DFT results

1. orthorhombic TiWO4 (space group Cmmm, #65): GGA-PBE maximum distance from O to its first-shell neighbors 2.030 Å
2. trigonal PbSi7C8 (space group P3m1, #156), +1.5% [0001] uniaxial strain: LDA elastic strain energy 3.685 meV atom⁻¹, uniaxial stress (tension positive) 7.253 GPa
3. rhombohedral Hf2CN (space group R-3m, #166): MS2 electronic density of states near the Fermi level (within about 0.2 eV) 0.216 states/eV per atom, Fermi velocity averaged over the Fermi surface 9.278 10⁵ m/s
4. cubic HgMn3Te4 (space group P-43m, #215), at a pressure of 2 GPa: GGA-PBE net spin moment 1.83 μ_B/atom